Relaxed structures from a DFT study of MoOCl4 adsorbed on Si-terminated Mo3Si(110) precovered with 7.4 Cl per nm²

They can include metastable forms and reference structures, such as a clean host or a free molecule. Learned potentials proposed many of the starting structures, and made any amorphous part.

A slab (Cl14Mo49OSi24, net moment 0.9 μB), relaxed in rev-vdW-DF2 with the first 32 atoms held:
88
Lattice="11.9807 0 0 -3.9936 11.2955 0 0 0 27.5" pbc="T T F"
Si 5.99 0 6
Si 9.984 1.412 6
Si 1.997 2.824 6
Si 5.99 4.236 6
Si -1.997 5.648 6
Si 1.997 7.06 6
Si 5.99 8.472 6
Si -1.997 9.884 6
Mo 0.499 0.706 6.865
Mo 3.494 0.706 6.865
Mo -0.499 3.53 6.865
Mo 8.486 3.53 6.865
Mo 4.493 6.354 6.865
Mo 7.488 6.354 6.865
Mo 0.499 9.178 6.865
Mo 3.494 9.178 6.865
Mo 7.987 0.706 7.729
Mo 5.99 2.118 7.729
Mo 3.994 3.53 7.729
Mo 1.997 4.942 7.729
Mo 0 6.354 7.729
Mo -1.997 7.766 7.729
Mo 7.987 9.178 7.729
Mo 5.99 10.589 7.729
Mo 1.498 2.118 8.594
Mo 10.483 2.118 8.594
Mo 6.489 4.942 8.594
Mo 9.485 4.942 8.594
Mo 2.496 7.766 8.594
Mo 5.491 7.766 8.594
Mo -1.498 10.589 8.594
Mo 1.498 10.589 8.594
Si 3.988 1.408 9.41
Si 3.987 5.624 9.411
Si 7.987 7.083 9.407
Si 3.995 9.877 9.445
Si 7.985 11.274 9.411
Si 7.973 2.811 9.461
Si 0.015 4.23 9.451
Si -0.017 8.477 9.455
Mo 9.429 0.654 10.302
Mo 5.452 3.426 10.307
Mo 1.449 6.312 10.322
Mo -1.459 6.388 10.317
Mo 6.547 0.766 10.361
Mo 2.533 3.604 10.388
Mo -2.537 9.091 10.397
Mo 6.527 9.266 10.394
Mo 1.993 0.693 11.083
Mo -0.022 2.1 11.124
Mo 8.005 4.936 11.136
Mo 5.988 6.355 11.05
Mo 3.97 7.752 11.117
Mo 1.995 9.174 11.148
Mo 0.023 10.602 11.122
Mo 9.979 3.523 11.152
Mo 4.414 1.909 12.013
Mo 3.604 5.176 12.009
Mo 8.359 7.495 12.02
Mo 7.613 10.835 12.04
Mo 0.399 4.887 12.059
Mo -0.402 7.795 12.062
Mo 4.392 10.523 12.056
Mo 7.568 2.242 12.217
Si 5.985 4.247 12.622
Si 1.952 2.762 12.74
Si 5.917 8.418 12.74
Si -1.922 9.92 12.74
Si 9.941 1.387 12.764
Si -1.969 5.629 12.854
Si 1.979 7.059 12.86
Si 2.004 11.264 12.857
Cl 3.375 1.931 14.318
Cl 4.804 4.935 14.334
Cl 7.379 7.582 14.32
Cl -3.434 10.672 14.344
Cl 0.931 3.958 14.373
Cl -0.9 8.762 14.378
Cl 4.886 9.58 14.386
Cl 7.334 2.563 14.716
Cl 9.766 5.295 14.943
Cl 2.222 7.29 14.933
Cl 1.759 10.903 14.91
Cl 10.453 1.725 15.014
Mo 8.819 2.481 16.643
O 8.353 1.075 17.395
Cl 7.477 4.127 17.508
Cl 10.633 3.247 17.817

A slab (Cl14Mo49OSi24), relaxed in rev-vdW-DF2 with the first 32 atoms held:
88
Lattice="11.9807 0 0 -3.9936 11.2955 0 0 0 27.5" pbc="T T F"
Si 5.99 0 6
Si 9.984 1.412 6
Si 1.997 2.824 6
Si 5.99 4.236 6
Si -1.997 5.648 6
Si 1.997 7.06 6
Si 5.99 8.472 6
Si -1.997 9.884 6
Mo 0.499 0.706 6.865
Mo 3.494 0.706 6.865
Mo -0.499 3.53 6.865
Mo 8.486 3.53 6.865
Mo 4.493 6.354 6.865
Mo 7.488 6.354 6.865
Mo 0.499 9.178 6.865
Mo 3.494 9.178 6.865
Mo 7.987 0.706 7.729
Mo 5.99 2.118 7.729
Mo 3.994 3.53 7.729
Mo 1.997 4.942 7.729
Mo 0 6.354 7.729
Mo -1.997 7.766 7.729
Mo 7.987 9.178 7.729
Mo 5.99 10.589 7.729
Mo 1.498 2.118 8.594
Mo 10.483 2.118 8.594
Mo 6.489 4.942 8.594
Mo 9.485 4.942 8.594
Mo 2.496 7.766 8.594
Mo 5.491 7.766 8.594
Mo -1.498 10.589 8.594
Mo 1.498 10.589 8.594
Si 4.02 1.418 9.413
Si 7.975 2.784 9.405
Si 0.008 4.253 9.409
Si 3.973 5.646 9.406
Si 7.995 7.092 9.444
Si -0.022 8.468 9.413
Si 4.015 9.918 9.423
Si -3.985 11.287 9.462
Mo 5.444 3.469 10.31
Mo 2.533 3.606 10.317
Mo 9.473 0.646 10.425
Mo 1.408 6.273 10.357
Mo -1.477 6.401 10.354
Mo 6.549 9.251 10.39
Mo 6.586 0.755 10.453
Mo -2.558 9.12 10.497
Mo 4.013 7.785 11.048
Mo 0.014 10.622 11.032
Mo 2.01 0.771 11.098
Mo 0.053 2.182 11.115
Mo 9.98 3.536 11.054
Mo 7.917 4.896 11.079
Mo 5.978 6.316 11.091
Mo 2.023 9.187 11.062
Mo 4.346 2.049 12.018
Mo 3.574 5.085 12.008
Mo -0.299 7.864 12.023
Mo 7.683 2.303 12.141
Mo 4.518 10.374 12.134
Mo 0.254 4.879 12.209
Mo 8.401 7.521 12.219
Mo 7.465 10.792 12.165
Si 2.072 7.151 12.667
Si 2.019 2.912 12.814
Si 5.903 4.243 12.807
Si 9.656 5.308 12.8
Si 5.897 8.169 12.798
Si -1.734 9.958 12.774
Si 1.774 11.27 12.755
Si 10.213 1.783 12.86
O -0.847 8.914 13.78
Cl 5.928 10.809 14.088
Cl 2.87 10.101 14.238
Cl -2.881 11.03 14.247
Cl 4.651 1.073 14.345
Cl 3.115 6.149 14.305
Mo -1.266 6.966 14.285
Cl 7.691 2.005 14.452
Cl 0.33 5.225 14.618
Cl 8.547 7.952 14.57
Cl 10.861 2.261 14.793
Cl 2.127 2.798 14.924
Cl 5.912 4.586 14.872
Cl 5.543 7.954 14.865
Cl 9.26 5.003 14.989
Cl -0.735 7.593 16.485

A slab (Cl14Mo49OSi24, net moment 0.3 μB), relaxed in rev-vdW-DF2 with the first 32 atoms held:
88
Lattice="11.9807 0 0 -3.9936 11.2955 0 0 0 27.5" pbc="T T F"
Si 5.99 0 6
Si 9.984 1.412 6
Si 1.997 2.824 6
Si 5.99 4.236 6
Si -1.997 5.648 6
Si 1.997 7.06 6
Si 5.99 8.472 6
Si -1.997 9.884 6
Mo 0.499 0.706 6.865
Mo 3.494 0.706 6.865
Mo -0.499 3.53 6.865
Mo 8.486 3.53 6.865
Mo 4.493 6.354 6.865
Mo 7.488 6.354 6.865
Mo 0.499 9.178 6.865
Mo 3.494 9.178 6.865
Mo 7.987 0.706 7.729
Mo 5.99 2.118 7.729
Mo 3.994 3.53 7.729
Mo 1.997 4.942 7.729
Mo 0 6.354 7.729
Mo -1.997 7.766 7.729
Mo 7.987 9.178 7.729
Mo 5.99 10.589 7.729
Mo 1.498 2.118 8.594
Mo 10.483 2.118 8.594
Mo 6.489 4.942 8.594
Mo 9.485 4.942 8.594
Mo 2.496 7.766 8.594
Mo 5.491 7.766 8.594
Mo -1.498 10.589 8.594
Mo 1.498 10.589 8.594
Si 4.009 1.413 9.41
Si 7.97 2.791 9.398
Si 0.008 4.262 9.43
Si 3.965 5.67 9.446
Si 7.997 7.074 9.398
Si -0.008 8.443 9.449
Si 3.999 9.901 9.43
Si 7.986 11.286 9.442
Mo 9.468 0.646 10.341
Mo 5.434 3.48 10.289
Mo 2.526 3.613 10.303
Mo 6.537 0.775 10.4
Mo -1.461 6.418 10.386
Mo -2.54 9.143 10.406
Mo 6.544 9.26 10.368
Mo 1.4 6.307 10.477
Mo 2.02 0.757 11.108
Mo 0.015 2.132 11.138
Mo 9.975 3.493 11.08
Mo 7.953 4.917 11.053
Mo 5.986 6.376 11.094
Mo 4.013 7.797 11.099
Mo 1.987 9.191 11.081
Mo -0.015 10.587 11.06
Mo 8.37 7.578 11.996
Mo 4.474 10.429 12.042
Mo 4.425 2.052 12.071
Mo 7.65 2.33 12.089
Mo 3.608 4.987 12.072
Mo 0.289 4.698 12.185
Mo -0.601 7.95 12.176
Mo 7.641 10.748 12.159
Si 5.947 4.24 12.679
Si 2.065 7.169 12.745
Si 10.04 1.463 12.828
Si 2.05 2.842 12.777
Si 9.809 5.387 12.771
Si 5.978 8.404 12.806
Si 2.065 11.11 12.772
Si -1.797 10.265 12.905
O 5.116 0.898 13.635
Cl -2.341 8.094 14.014
Cl 3.223 6.115 14.27
Cl 0.82 8.085 14.31
Cl 3.458 10.422 14.399
Cl 7.391 2.424 14.526
Cl 0.268 4.851 14.508
Cl 7.69 10.588 14.482
Mo 4.974 2.716 14.579
Cl 9.074 5.23 14.726
Cl 10.371 2.026 14.82
Cl 5.945 7.904 14.836
Cl -1.132 10.733 14.831
Cl 2.45 2.622 14.956
Cl 5.169 4.564 15.948
Cl 5.121 1.386 16.507

A slab (Cl14Mo49OSi24, net moment 0.9 μB), relaxed in rev-vdW-DF2 with the first 32 atoms held:
88
Lattice="11.9807 0 0 -3.9936 11.2955 0 0 0 27.5" pbc="T T F"
Si 5.99 0 6
Si 9.984 1.412 6
Si 1.997 2.824 6
Si 5.99 4.236 6
Si -1.997 5.648 6
Si 1.997 7.06 6
Si 5.99 8.472 6
Si -1.997 9.884 6
Mo 0.499 0.706 6.865
Mo 3.494 0.706 6.865
Mo -0.499 3.53 6.865
Mo 8.486 3.53 6.865
Mo 4.493 6.354 6.865
Mo 7.488 6.354 6.865
Mo 0.499 9.178 6.865
Mo 3.494 9.178 6.865
Mo 7.987 0.706 7.729
Mo 5.99 2.118 7.729
Mo 3.994 3.53 7.729
Mo 1.997 4.942 7.729
Mo 0 6.354 7.729
Mo -1.997 7.766 7.729
Mo 7.987 9.178 7.729
Mo 5.99 10.589 7.729
Mo 1.498 2.118 8.594
Mo 10.483 2.118 8.594
Mo 6.489 4.942 8.594
Mo 9.485 4.942 8.594
Mo 2.496 7.766 8.594
Mo 5.491 7.766 8.594
Mo -1.498 10.589 8.594
Mo 1.498 10.589 8.594
Si 4.004 1.408 9.408
Si 0.004 4.259 9.441
Si 3.975 5.653 9.405
Si 8 7.059 9.405
Si 0.002 8.45 9.445
Si 3.991 9.893 9.439
Si 7.978 11.294 9.407
Si 7.982 2.8 9.452
Mo 9.418 0.631 10.33
Mo 5.457 3.419 10.296
Mo 2.531 3.638 10.322
Mo -2.529 9.068 10.324
Mo 6.519 9.293 10.318
Mo 6.554 0.759 10.377
Mo 1.436 6.294 10.427
Mo -1.435 6.42 10.406
Mo 1.997 0.707 11.027
Mo 5.991 6.349 11.03
Mo -0.008 2.119 11.124
Mo 9.982 3.529 11.149
Mo 7.985 4.928 11.117
Mo 3.999 7.781 11.115
Mo 0.006 10.587 11.121
Mo 2.004 9.194 11.155
Mo 4.408 1.951 12
Mo 3.629 5.135 11.996
Mo 8.359 7.569 12
Mo 7.591 10.793 12.017
Mo 7.59 2.247 12.227
Mo 0.369 4.711 12.211
Mo -0.386 7.992 12.214
Mo 4.395 10.426 12.224
Si 1.995 2.772 12.632
Si 5.993 4.23 12.63
Si 5.976 8.441 12.637
Si -1.99 9.943 12.634
Si 9.98 1.394 12.748
Si 9.881 5.574 12.82
Si 2.11 7.152 12.828
Si 1.937 11.272 12.849
Cl 7.117 7.778 14.348
Cl 3.121 2.157 14.359
Cl 4.886 4.939 14.354
Cl -3.138 10.57 14.361
Cl 0.59 4.714 14.543
Cl -0.582 8.003 14.547
Cl 4.597 10.332 14.587
Cl 7.38 2.401 14.717
Cl 2.599 7.387 14.836
Cl 1.395 10.959 14.848
Cl 10.619 1.868 14.913
Cl 9.376 5.319 14.859
Mo 8.962 2.499 16.585
O 8.658 1.072 17.375
Cl 7.502 4.015 17.496
Cl 10.73 3.439 17.694

A slab (Cl14Mo49OSi24, net moment 0.9 μB), relaxed in rev-vdW-DF2 with the first 32 atoms held:
88
Lattice="11.9807 0 0 -3.9936 11.2955 0 0 0 27.5" pbc="T T F"
Si 5.99 0 6
Si 9.984 1.412 6
Si 1.997 2.824 6
Si 5.99 4.236 6
Si -1.997 5.648 6
Si 1.997 7.06 6
Si 5.99 8.472 6
Si -1.997 9.884 6
Mo 0.499 0.706 6.865
Mo 3.494 0.706 6.865
Mo -0.499 3.53 6.865
Mo 8.486 3.53 6.865
Mo 4.493 6.354 6.865
Mo 7.488 6.354 6.865
Mo 0.499 9.178 6.865
Mo 3.494 9.178 6.865
Mo 7.987 0.706 7.729
Mo 5.99 2.118 7.729
Mo 3.994 3.53 7.729
Mo 1.997 4.942 7.729
Mo 0 6.354 7.729
Mo -1.997 7.766 7.729
Mo 7.987 9.178 7.729
Mo 5.99 10.589 7.729
Mo 1.498 2.118 8.594
Mo 10.483 2.118 8.594
Mo 6.489 4.942 8.594
Mo 9.485 4.942 8.594
Mo 2.496 7.766 8.594
Mo 5.491 7.766 8.594
Mo -1.498 10.589 8.594
Mo 1.498 10.589 8.594
Si 3.993 1.406 9.408
Si 0.017 4.233 9.448
Si 3.982 5.628 9.407
Si 7.991 7.084 9.41
Si 3.992 9.89 9.444
Si 7.985 11.294 9.406
Si 7.982 2.801 9.458
Si -0.012 8.476 9.453
Mo 9.421 0.627 10.338
Mo 5.457 3.419 10.303
Mo 1.452 6.319 10.331
Mo -1.453 6.39 10.316
Mo 6.523 9.293 10.34
Mo 6.556 0.762 10.382
Mo 2.534 3.613 10.379
Mo -2.535 9.091 10.385
Mo 5.99 6.347 11.026
Mo 1.996 0.7 11.075
Mo -0.012 2.105 11.129
Mo 8.005 4.934 11.13
Mo 3.975 7.77 11.128
Mo 0.013 10.6 11.119
Mo 9.983 3.533 11.151
Mo 2.004 9.194 11.157
Mo 4.396 1.931 12.003
Mo 3.612 5.18 12.003
Mo 8.372 7.521 12.006
Mo 7.62 10.822 12.033
Mo 0.389 4.882 12.072
Mo -0.402 7.808 12.063
Mo 7.59 2.26 12.225
Mo 4.396 10.416 12.215
Si 5.985 4.248 12.62
Si 5.967 8.41 12.632
Si 1.93 2.799 12.736
Si -1.924 9.915 12.745
Si 9.975 1.415 12.75
Si -1.983 5.645 12.851
Si 1.985 7.08 12.854
Si 1.943 11.263 12.855
Cl 3.299 1.988 14.304
Cl 4.824 4.941 14.338
Cl 7.154 7.759 14.329
Cl -3.381 10.717 14.341
Cl 0.916 4.087 14.4
Cl -0.922 8.709 14.389
Cl 4.654 10.25 14.572
Cl 7.353 2.494 14.709
Cl 9.666 5.347 14.934
Cl 2.295 7.366 14.907
Cl 1.53 10.984 14.889
Cl 10.524 1.828 14.965
Mo 8.877 2.484 16.617
O 8.479 1.065 17.38
Cl 7.479 4.075 17.496
Cl 10.668 3.311 17.785

A slab (Cl14Mo49OSi24, net moment 0.2 μB), relaxed in rev-vdW-DF2 with the first 32 atoms held:
88
Lattice="11.9807 0 0 -3.9936 11.2955 0 0 0 27.5" pbc="T T F"
Si 5.99 0 6
Si 9.984 1.412 6
Si 1.997 2.824 6
Si 5.99 4.236 6
Si -1.997 5.648 6
Si 1.997 7.06 6
Si 5.99 8.472 6
Si -1.997 9.884 6
Mo 0.499 0.706 6.865
Mo 3.494 0.706 6.865
Mo -0.499 3.53 6.865
Mo 8.486 3.53 6.865
Mo 4.493 6.354 6.865
Mo 7.488 6.354 6.865
Mo 0.499 9.178 6.865
Mo 3.494 9.178 6.865
Mo 7.987 0.706 7.729
Mo 5.99 2.118 7.729
Mo 3.994 3.53 7.729
Mo 1.997 4.942 7.729
Mo 0 6.354 7.729
Mo -1.997 7.766 7.729
Mo 7.987 9.178 7.729
Mo 5.99 10.589 7.729
Mo 1.498 2.118 8.594
Mo 10.483 2.118 8.594
Mo 6.489 4.942 8.594
Mo 9.485 4.942 8.594
Mo 2.496 7.766 8.594
Mo 5.491 7.766 8.594
Mo -1.498 10.589 8.594
Mo 1.498 10.589 8.594
Si 3.989 1.418 9.427
Si 7.966 2.836 9.429
Si 0.021 4.22 9.428
Si 3.997 5.641 9.427
Si 7.985 7.072 9.418
Si -3.991 11.285 9.417
Si -0.011 8.461 9.451
Si 4.005 9.896 9.45
Mo 9.438 0.641 10.333
Mo 6.533 0.79 10.33
Mo 1.452 6.268 10.325
Mo -1.454 6.416 10.331
Mo -2.529 9.099 10.327
Mo 6.525 9.258 10.325
Mo 5.39 3.44 10.384
Mo 2.598 3.621 10.387
Mo 2.002 0.71 11.107
Mo -0.038 2.093 11.084
Mo 9.983 3.528 11.125
Mo 8.023 4.963 11.082
Mo 5.987 6.351 11.108
Mo 1.997 9.181 11.072
Mo 3.994 7.768 11.155
Mo 0.003 10.592 11.162
Mo 7.636 2.255 12.02
Mo 0.349 4.801 12.015
Mo 8.405 7.587 12.036
Mo 7.571 10.769 12.035
Mo -0.469 7.879 12.116
Mo 4.46 10.474 12.121
Mo 4.288 1.851 12.239
Mo 3.704 5.223 12.243
Si 1.911 2.787 12.654
Si 6.071 4.271 12.656
Si 1.98 7.096 12.657
Si 6.002 8.54 12.718
Si -2.002 9.815 12.724
Si 2.02 11.265 12.678
Si 9.968 1.385 12.856
Si -1.987 5.667 12.851
Cl 7.032 3.342 14.353
Cl 0.965 3.723 14.353
Cl 0.822 7.618 14.422
Cl 7.173 7.702 14.379
Cl -3.172 10.662 14.373
Cl 3.137 10.705 14.45
Cl 4.151 1.836 14.58
Cl 3.812 5.321 14.592
Cl 10.158 1.666 14.93
Cl 9.812 5.335 14.91
Cl 0.444 10.461 16.744
Cl -1.77 8.239 16.92
Cl 2.679 8.32 17.418
Cl 0.438 6.067 17.642
Mo 0.39 8.371 17.751
O 0.203 8.703 19.371

A slab (Cl10Mo48Si24), relaxed in rev-vdW-DF2 with the first 32 atoms held:
82
Lattice="11.9807 0 0 -3.9936 11.2955 0 0 0 27.5" pbc="T T F"
Si 5.99 0 6
Si 9.984 1.412 6
Si 1.997 2.824 6
Si 5.99 4.236 6
Si -1.997 5.648 6
Si 1.997 7.06 6
Si 5.99 8.472 6
Si -1.997 9.884 6
Mo 0.499 0.706 6.865
Mo 3.494 0.706 6.865
Mo -0.499 3.53 6.865
Mo 8.486 3.53 6.865
Mo 4.493 6.354 6.865
Mo 7.488 6.354 6.865
Mo 0.499 9.178 6.865
Mo 3.494 9.178 6.865
Mo 7.987 0.706 7.729
Mo 5.99 2.118 7.729
Mo 3.994 3.53 7.729
Mo 1.997 4.942 7.729
Mo 0 6.354 7.729
Mo -1.997 7.766 7.729
Mo 7.987 9.178 7.729
Mo 5.99 10.589 7.729
Mo 1.498 2.118 8.594
Mo 10.483 2.118 8.594
Mo 6.489 4.942 8.594
Mo 9.485 4.942 8.594
Mo 2.496 7.766 8.594
Mo 5.491 7.766 8.594
Mo -1.498 10.589 8.594
Mo 1.498 10.589 8.594
Si 4 1.413 9.416
Si 7.99 2.808 9.442
Si 0.007 4.26 9.443
Si 3.967 5.661 9.406
Si 7.998 7.063 9.41
Si 4 9.878 9.436
Si 7.984 11.289 9.409
Si 0 8.452 9.453
Mo 9.438 0.606 10.317
Mo 6.548 0.744 10.35
Mo 5.442 3.439 10.286
Mo 2.535 3.637 10.332
Mo -2.532 9.074 10.339
Mo 6.53 9.293 10.344
Mo 1.436 6.296 10.432
Mo -1.438 6.423 10.415
Mo 2.007 0.711 11.033
Mo 5.986 6.338 11.039
Mo -0.012 2.111 11.122
Mo 9.977 3.528 11.127
Mo 7.973 4.924 11.111
Mo 4.001 7.786 11.125
Mo 0.021 10.598 11.131
Mo 2.009 9.205 11.168
Mo 4.465 1.986 12.025
Mo 3.656 5.133 12.01
Mo 8.353 7.554 12.004
Mo 7.516 2.155 12.093
Mo 7.594 10.823 12.057
Mo 0.356 4.699 12.205
Mo -0.388 7.992 12.215
Mo 4.381 10.442 12.237
Si 1.981 2.774 12.626
Si 5.966 8.431 12.644
Si -1.967 9.96 12.636
Si 9.903 1.374 12.678
Si 6.001 4.165 12.679
Si 9.863 5.551 12.826
Si 2.107 7.149 12.825
Si 5.975 0.032 12.899
Cl 3.111 2.171 14.348
Cl 7.134 7.768 14.341
Cl 4.866 4.999 14.367
Cl -3.155 10.568 14.359
Cl 0.543 4.636 14.546
Cl -0.631 7.968 14.547
Cl 4.621 10.228 14.605
Cl 9.321 5.188 14.822
Cl 2.545 7.356 14.848
Cl 1.422 11.001 14.896
